Simulation summary

| compound | system | functional | remark | Cu 2p3/2 core-level binding energy relative to EF (calibrated against one experimental peak) [eV] | ΔBE(Cu 2p3/2) vs. the substrate peak [eV] |
|---|---|---|---|---|---|
| Cu(111) (clean surface) | surface Cu atom (bonded to 9 Cu, and to N of the adsorbate; 0.2 Å above the adsorbate-free surface's top heavy atom) beside intact adsorbed SiMe3(NH2), at a coverage of 1.14/nm² | RPBE ΔSCF on r²SCAN+rVV10 geometries | its lab check passed, but had no case like this | 932.50 | -0.31 |